First-principles data

8-formula-unit BaTiO3 perovskite supercell with 2 Bi substituted for Ba and 2 Sc for Ti, one fully relaxed SQS supercell, Cm symmetry, apc ≤ bpc ≤ cpc by DFT-LDA (remark: not checked against measurements; includes local shifts around the defects) → average polar shift of Ti in the a direction 0.041 angstrom, average polar displacement of Ti along b 0.041 angstrom, average polar displacement of Ti along c 0.214 angstrom
(Er, H) co-doped anatase TiO2 (1 Er_Ti + 1 H_i in 16 f.u.), most stable configuration found, fully relaxed, Pm symmetry, ideal anatase axes, a ≤ b by DFT-LDA (remark: not checked against measurements; includes local shifts around the defects) → average polar shift of Ti in the a direction 0.000 angstrom, average polar displacement of Ti along b 0.003 angstrom, average polar displacement of Ti along c 0.003 angstrom, P_ionic from formal oxidation states 0.8 μC/cm²
(100)-oriented TiO2/HfO2 superlattice in the rutile structure, 7/1 cation-layer stacking, stress-free, P2 symmetry, ideal rutile axes by GGA-PBEsol (remark: not checked against measurements; the rutile cell can't hold a distortion that may lower it; functionals disagree on whether it's polar; undoped rutile TiO2 comes out much too soft) → average polar shift of Ti in the a direction 0.000 angstrom, average polar displacement of Ti along b 0.000 angstrom, average polar displacement of Ti along c 0.092 angstrom
anatase TiO2 with 1 Bi for Ti and 1 interstitial H in 16 formula units, lowest arrangement found, stress-free, space group Pm, the ideal anatase cell's axes a ≤ b by DFT-LDA (remark: not checked against measurements; includes local shifts around the defects) → average polar shift of Ti in the a direction 0.004 angstrom, average polar displacement of Ti along b 0.000 angstrom, average polar displacement of Ti along c 0.020 angstrom, P_ionic from formal oxidation states 4.4 μC/cm²
perovskite BaTiO3 with 1 In_Ti and 1 Nb_Ti substitutions in 8 formula units, most favorable arrangement found, cell and ions relaxed, space group Cm (No. 8), referred to pseudo-cubic axes a ≤ b ≤ c by DFT-LDA (remark: not checked against measurements; includes local shifts around the defects) → average polar shift of Ti in the a direction 0.063 angstrom, average polar displacement of Ti along b 0.063 angstrom, average polar displacement of Ti along c 0.130 angstrom